| Compound | Symmetry | Method | Mass per unit volume [g cm⁻³] | Energy above the lowest-energy combination of other phases [meV per atom] | Cohesive energy E_c [eV atom⁻¹] | DOS at E_F [per eV per atom] |
|---|---|---|---|---|---|---|
| Co2CuGe3 | P21/c, monoclinic | DFT (r2SCAN) | 8.00 | 64 | 4.17 | 0.15 |
| Ag2Zn3SiAs4 | P-1 | r²SCAN+rVV10 | 6.05 | 76 | 2.96 | 0.22 |